Simulation summary

Formula, Space group, System, Theory, Result
Mg-Cd-Sn compound MgCd₂Sn, P4/mmm, fixed MgAg₂Sn cell, DFT-PBEsol, density of states within about 0.2 eV of the Fermi level 0.339 states/eV per atom; mean Fermi velocity 12.17 10⁵ m/s
La2GaAl2Ge, P-6m2, "+1% biaxial strain in the (0001) plane, other dimensions held", mBEEF, "density of states within about 0.2 eV of the Fermi level 0.413 states/eV per atom; mean in-plane stress, positive in tension 1.680 GPa"